DFT results

Formula, Case, Method, Remark, "Binding energy of the Ta 4f7/2 photoemission line (zero at the Fermi level, calibrated using one measured line) [eV]", Ta 4f7/2 core-level shift with respect to the substrate line [eV], "Ta 4f7/2 XPS shift due to initial-state effects, measured from the substrate's own peak [eV]", Relaxation contribution to the Ta 4f7/2 chemical shift with respect to the substrate peak [eV]
bare Ta(110) surface, "surface Ta atom (bonded to 10 Ta, and to S of the adsorbate; 0.1 Å above the adsorbate-free surface's top heavy atom; one of 2 alike) beside intact adsorbed EtSH, at a coverage of 0.81/nm²", r2SCAN ΔSCF on r2SCAN+rVV10 geometries, "its lab check passed, but had no case like this; at best metastable, as a reacted form is lower", 21.95, 0.38, 0.46, -0.08